DFT results

formula; theory; remark; Gibbs free energy change on adsorption (harmonic) at 200 °C and 10 Pa [eV]; Gibbs free energy change on adsorption (harmonic) at 300 °C and 10 Pa [eV]; Gibbs free energy change on adsorption (harmonic) at 400 °C and 10 Pa [eV]
CH₃CH₂CHCH₂ on Mo(110); optB88-vdW//rev-vdW-DF2; the same calculation in rev-vdW-DF2 missed its lab check on binding energies; -0.48; -0.20; 0.09